formula  symmetry  method  remark  result
Cu3TlS6  #65  GGA-PBEsol  -  heat of formation 0.03 eV/atom
Ta4B3P  #166  PET-MAD-S 1.6 (machine-learned potential)  without LO-TO splitting  highest optical phonon frequency at Γ 662 cm-1
Zr4Pd4In2BiSb  #82  PET-OMAD-S (machine-learned potential)  -  cell volume per atom 21.2 Å3/atom
CsIrS2  #160  optB88-vdW  -  minimum optical phonon frequency ω_min at the Γ point (imaginary modes negative) 68.66 cm-1